Computed values

r2SCAN+rVV10 run on VN(001)/P4mm-BaTiO3(001)/VN(001) capacitor under short-circuit boundary conditions, 16 cation planes thick, ending in TiO2 below and BaO above, rock-salt VN strained to fit the film, abrupt single-domain model, polarized toward the top interface, at the interface that the polarization points toward (remark: not checked against measurements) finished: areal density of contacts from the film's Ba to the electrode's V = 31.8 per nm², shortest length of contacts from the film's Ba to the electrode's V = 3.21 Å, mean length of contacts from the film's Ba to the electrode's V = 4.01 Å, areal density of contacts from the film's Ba to the electrode's N = 25.4 per nm², shortest length of contacts from the film's Ba to the electrode's N = 3.41 Å, mean length of contacts from the film's Ba to the electrode's N = 3.42 Å